formula & system & theory & remark & result \\
\hline
clean Ru(0001) & reaction Ru(C6H6)(chd) → Ru(chd)* + C6H6* (Ru(C6H6)(chd) = (benzene)(1,3-cyclohexadiene)ruthenium) at a full inhibitor layer of butanethiol (bound by BuSH → C4H9S* + ½ H2; 5.7 per nm²), less one molecule per cell,, supercell area of 1.57 nm² & rev-vdW-DF2//r2SCAN+rVV10 & not checked against measurements; a structure isn't fully relaxed; from a constrained structure, not a true saddle; the true top may be higher & transition-state energy (relative to the separated reactants) 1.67 eV; activation barrier (from the adsorbed state) 2.21 eV; shift of the transition-state energy by the inhibitor (inhibited less uninhibited surface, each at its best site) 4.22 eV \\
SiOCH, modeled as methylated amorphous SiO$_2$ with 2.8 Si-CH$_3$ and 1.4 OH per nm² & reaction O-H* + Ru(chd)(CO)3 → O-Ru(CO)3(chd·H)* (Ru(chd)(CO)3 = tricarbonyl(1,3-cyclohexadiene)ruthenium) at a full inhibitor layer of bis(dimethylamino)dimethylsilane (bound by SiMe2(NMe2)2 + H* → SiC4H12N* + C2H7N; 0.7 per nm²), supercell area of 1.45 nm² & optB88-vdW//r2SCAN+rVV10 & not checked against measurements; from a constrained structure, not a true saddle; one patch of a glass that a learned potential made; the slab may have a lower form & transition-state energy (relative to the separated reactants) 2.50 eV; activation barrier (from the adsorbed state) 3.33 eV; shift of the transition-state energy by the inhibitor (inhibited less uninhibited surface, each at its best site) 2.13 eV \\
clean W(110) & reaction Hf(MeCp)2Me(OMe) → Hf(MeCp)2(OMe)* + Me* (Hf(MeCp)2Me(OMe) = methoxo(methyl)bis(methylcyclopentadienyl)hafnium) at a full inhibitor layer of butanal (bound by butanal → C4H7O* + ½ H2; 4.0 per nm²), supercell area of 1.48 nm² & rev-vdW-DF2//r2SCAN+rVV10 & not checked against measurements; an unconfirmed saddle & transition-state energy (relative to the separated reactants) 2.23 eV; activation barrier (from the adsorbed state) 2.86 eV; shift of the transition-state energy by the inhibitor (inhibited less uninhibited surface, each at its best site) 4.78 eV \\
OH-terminated amorphous Al$_2$O$_3$ (7.2 OH nm⁻²) & reaction Mo(CO)6 → Mo(CO)5* + CO at a full inhibitor layer of 1-octanethiol (bound by OctSH + OH* → C8H17S* + H2O; 4.5 per nm²), supercell area of 1.11 nm² & rev-vdW-DF2//r2SCAN+rVV10 & not checked against measurements; from a constrained structure, not a true saddle; one patch of a glass that a learned potential made; the slab has a lower form & transition-state energy (relative to the separated reactants) 4.30 eV; activation barrier (from the adsorbed state) 4.66 eV \\
amorphous Si3N4 with 4.3 NH2 and 4.3 NH per nm² & reaction N-H* + Mo(NtBu)2(NMe2)2 → N-Mo(NtBu)2(NMe2)* + HNMe2 (Mo(NtBu)2(NMe2)2 = bis(tert-butylimido)bis(dimethylamido)molybdenum) at a full inhibitor layer of acetylacetone (enol) (bound by Hacac + NH2* → C5H7O2* + NH3; 3.4 per nm²), 1.16 nm² cell & r2SCAN+rVV10 & not checked against measurements; from a constrained structure, not a true saddle; its edge-sharing tetrahedra may be unusually reactive; one patch of a glass that a learned potential made; the slab has a lower form & transition-state energy (relative to the separated reactants) 6.43 eV; shift of the transition-state energy by the inhibitor (inhibited less uninhibited surface, each at its best site) 6.85 eV \\
amorphous MoO$_3$, OH coverage 4.1 nm⁻² (native MoOx model) & reaction O-H* + MoO2Cl2 → O-MoO2Cl* + HCl at a full inhibitor layer of aniline (bound by aniline + OH* → C6H6N* + H2O; 2.7 per nm²), supercell area of 1.46 nm² & r2SCAN+rVV10 & not checked against measurements; from a constrained structure, not a true saddle; one patch of a glass that a learned potential made & transition-state energy (relative to the separated reactants) -0.02 eV; activation barrier (from the adsorbed state) 0.87 eV; shift of the transition-state energy by the inhibitor (inhibited less uninhibited surface, each at its best site) -0.05 eV \\
OH-terminated amorphous HfO$_2$ (6.7 OH nm⁻²) & reaction O-[C5H13O2Si]* + Hf(MeCp)2Me(OMe) → O-Hf(MeCp)2(OMe)* + [C5H13O2Si]Me* (Hf(MeCp)2Me(OMe) = methoxo(methyl)bis(methylcyclopentadienyl)hafnium) at a full inhibitor layer of trimethoxy(propyl)silane (bound by Si(nPr)(OMe)3 + H* → SiC5H13O2* + CH4O; 2.5 per nm²), less one molecule per cell,, supercell area of 1.19 nm² & optB88-vdW//r2SCAN+rVV10 & not checked against measurements; a spectator ligand has slipped on or left its metal; an unconfirmed saddle; one patch of a glass that a learned potential made & transition-state energy (relative to the separated reactants) 0.80 eV; activation barrier (from the adsorbed state) 2.17 eV \\
TiN(100) (clean surface) & reaction Mo(NtBu)2(NMe2)2 → Mo(NtBu)2(NMe2)* + NMe2* (Mo(NtBu)2(NMe2)2 = bis(tert-butylimido)bis(dimethylamido)molybdenum) at a full inhibitor layer of trimethoxy(propyl)silane (bound by Si(nPr)(OMe)3 → SiC5H13O2* + CH3O*; 1.7 per nm²), supercell area of 1.78 nm² & optB88-vdW//r2SCAN+rVV10 & not checked against measurements; its electronic state is in doubt & transition-state energy (relative to the separated reactants) 1.26 eV; activation barrier (from the adsorbed state) 2.22 eV; shift of the transition-state energy by the inhibitor (inhibited less uninhibited surface, each at its best site) 3.89 eV \\